DFT results

According to DFT-PBEsol, As2 Ba2 Sr1 [P-3m1] (-1.5% equibiaxial strain in (0001)) has a calculated Eg of 0.41 eV.
According to SevenNet-l3i5 (machine-learned potential), Ag2 Cl1 Cs3 [P4/mmm] has a B0 of 11 GPa.